- self-trapped holes (a peroxide at charge +2) in amorphous Ga-Zn oxide (Ga:Zn = 1:1): DD-PBE0 (remark: a learned potential made the glass; not checked against measurements, and a related check on crystals missed) standard deviation of the transition level ε(+2/0) over sites at the valence band maximum 0.24 eV, standard deviation σ of the height of the (+2/0) defect transition level above the valence band edge, over sites at the VB top 0.21 eV
- a-GaZnO (Ga:Zn = 2:1), O atom (bonded to 2 Ga; 3.03 Å from the defect) at an O vacancy holding two H (charge 0; as two H on metals; the missing O was bonded to 2 Ga and 1 Zn; nearest metals Ga at 2.0 Å, Zn at 2.0 Å, Ga at 2.3 Å, Ga at 3.2 Å and Ga at 3.2 Å): LAK on r2SCAN geometries (remark: such values missed their lab check; a learned potential made the glass) ¹⁷O quadrupole coupling constant (C_Q) -5.14 MHz
- the aqueous cleavage of the Si-O bond of Si(OH)3-OC2H5 (a cluster model of deposited SiO2) by HF with H3O⁺, 3 further explicit waters, etchant at 1 mol/L, its parts already together, associative path: PBE0-D3(BJ)/SMD//B3LYP-D4 (remark: this method missed its lab check; the change with temperature is unreliable) base-10 logarithm of the per-bond Eyring rate in s⁻¹ at 80 °C and a pre-associated etchant concentration of 1 mol L⁻¹ 1.7
- hydroxylated monoclinic HfO$_2$(-111) surface (2.3 terminal OH/nm², 2.3 bridging OH/nm²), Si atom (bonded to 4 Br, and to 2 O of the surface) of intact adsorbed SiBr4, adsorbate coverage of 0.76 per nm²: r2SCAN ΔSCF on r2SCAN+rVV10 geometries (remark: its lab check passed, but had no case like this; partly dissociated, with a bond stretched by over 18%; at best metastable, as a reacted form is lower) Si 2p3/2 core ionization energy (relative to the vacuum level of the surface with no adsorbate, calibrated using one experimental peak) 107.83 eV
- amorphous MgSiO3, one N2 molecule, at one cell's bottleneck, centred 1.95 Å from the nearest atom of the undisturbed glass, closest contact N to O 2.28 Å: r2SCAN+rVV10 (remark: a learned potential made the glass; bonds of the glass change; a lower path may be missing) length of the diffusive jump over the energy barrier 0.8 angstrom, largest shift in position of a glass atom from before to after the hop 1.3 angstrom, energy barrier for that single jump from its higher-energy side at coarser settings 0.89 eV, energy barrier for that single jump from its lower-energy side at coarser settings 1.62 eV
- MgO in Fm-3m, Tc on Mg's site, net spin 1 μB at charge 0 and 0 μB at charge -1: r2SCAN offset ΔQ of the potential energy curve minima for charge states 0 and -1 1.11 amu^½ Å, max. atomic displacement, 0/-1 0.09 angstrom
- interstitial O near the interface of Si4O5N2 on Si(001), 0.1 Å into the amorphous Si4O5N2 from interface 1, bonded to 2 Si at charge 0, bonded to 2 Si at charge -2: HSE06 (remark: one site in one model; one charge is only metastable; its rebonding leaves an atom further out short of a bond; this method missed its lab check; includes rebonding) total mass-weighted displacement, 0/-1 13.6 amu^½ Å
- a-InZnO (In:Zn = 1:1), In atom (bonded to 6 O at 2.10 to 2.35 Å), no defects, quench #6: LAK on r2SCAN geometries (remark: such values missed their lab check, which had only other elements; a learned potential made the glass) ¹¹⁵In NQCC (C_Q) 240 MHz